First-principles data

Q: What does r²SCAN+rVV10//rev-vdW-DF2 give for the bond scission of adsorbed CH3CH2CHC that gives CH3CHCHC* and H* on molybdenum (110) (remark: the same calculation in rev-vdW-DF2 missed its lab check)?
A: The activation energy (Ea) relative to the adsorbed reactant state is 0.28 eV.